Simulation summary

Sr2YAgS4 (P2/m); r2SCAN meta-GGA; elastic constant (C11): 108 GPa; elastic constant (C12): 37.9 GPa; elastic constant (C13): 43.4 GPa; elastic constant (C22): 109 GPa; elastic constant (C23): 41.5 GPa; elastic constant (C33): 92.7 GPa